Calculated properties

Q: What does optB88-vdW//rev-vdW-DF2 give for the reaction CN* → C* + N* on Rh(111) precovered with 5.0 CH3C per nm² (supercell area of 1.01 nm²) (remark: not checked against measurements)?
A: The reaction energy for separately adsorbed reactants and products is 0.18 eV.

Q: What does rev-vdW-DF2 give for the reaction cyclo[CH2CH2CH2CH2CH2CH]* → cyclo[CH2CH2CH2CH2CHCH]* + H* on Si-terminated tetragonal WSi2(112) (remark: not checked against measurements)?
A: The reaction energy for separately adsorbed reactants and products is 0.23 eV.

Task: estimate the optB88-vdW//rev-vdW-DF2 result for the dissociation of adsorbed Cp into cyclo[CCHCHCHCH]* and H* on the Co/Si-terminated CoSi2(110) surface (remark: not checked against measurements).
Answer: reaction energy for separately adsorbed reactants and products 0.40 eV

Q: What does optB88-vdW//rev-vdW-DF2 give for the reaction SiClN(CH3)2* → N(CH3)2* + SiCl* on Ni-terminated δ-Ni2Si(100) (axes b < a < c) (remark: not checked against measurements)?
A: The reaction energy for separately adsorbed reactants and products is 0.36 eV.

Task: estimate the r2SCAN+rVV10 result for the reaction [CH3O3S]* + Ru(EtCp)2 → EtCp* + [CH3O3S]Ru(EtCp) (Ru(EtCp)2 = bis(ethylcyclopentadienyl)ruthenium) at a full inhibitor layer of methanesulfonic acid (bound by MeSO3H + OH* → CH3SO3* + H2O; 3.4 per nm²) on a-SiO2 with an OH site density of 4.1 sites/nm² (surface cell area 1.45 nm²) (remark: not checked against measurements; one patch of a glass that a learned potential made; the slab has a lower form).
Answer: reaction energy from the separated reactants to the adsorbed products 1.99 eV and ΔE_rxn (separated reactants → separated products) 2.81 eV

Q: What does rev-vdW-DF2//r2SCAN+rVV10 give for the etch step (*N)3Si(NH2) + HF(g) → (*N)3SiF + NH3(g) (HF replacing NH2) on NH2/NH-terminated a-Si3N4 (4.3 NH2 nm⁻², 4.3 NH nm⁻²) (reacting Si initially has N nearest neighbors at 1.72, 1.75, 1.77 and 1.77 Å and loses its bond to the one at 1.72 Å, 1.16 nm² cell) (remark: not checked against measurements; its edge-sharing tetrahedra may be unusually reactive; one patch of a glass that a learned potential made; one site of one small amorphous model; the surface is metastable, as it has a lower form)?
A: The ΔE (separated reactants → separated products) is -0.98 eV, the E(adsorbed products) − E(separated reactants) is -1.34 eV and the desorption energy E_des of the volatile product is 0.36 eV.

Q: What does r2SCAN+rVV10//rev-vdW-DF2 give for the elementary step Al(CH3)2ClF* → Al(CH3)2Cl* + F* at the Al/Rh-terminated (110) surface of RhAl (remark: this method puts whole depositions too far uphill)?
A: The reaction energy for separately adsorbed reactants and products is 0.44 eV.

Task: estimate the rev-vdW-DF2 result for cyclo[C(CH2CH3)(O)CHCHCHCH](ads) + O(ads) → cyclo[C(CH2CH3)(O)CCHCHCH](ads) + OH(ads) on Ru(10-15) (remark: not checked against measurements).
Answer: reaction energy for separately adsorbed reactants and products 0.25 eV